First-principles data

* monoclinic SrTe$_2$ (C2/c): DFT-PBEsol average volume per atom 35.0 Å³/atom
* orthorhombic La$_5$Co$_2$Te (Fmmm), Se incorporated on the Te sublattice, on 1 of 4 sublattice sites: DFT (LDA) (remark: doubtful: it includes the strain energy of another functional's geometry) substitution energy -0.41 eV
* tetragonal MnAl (P4/mmm), (101) surface, 8.5 Å thick film: DFT (r2SCAN) WF 4.73 eV
* tetragonal CuO (P4$_2$/mmc), Ge incorporated on the Cu sublattice, on 1 of 16 sublattice sites: DFT (r2SCAN) unit cell dimension a 2.902 Å, unit-cell parameter c 5.150 Å, ⟨d⟩ from the doped site to its 4 NNs 1.897 Å, relative variation of the volume per atom 1.016 %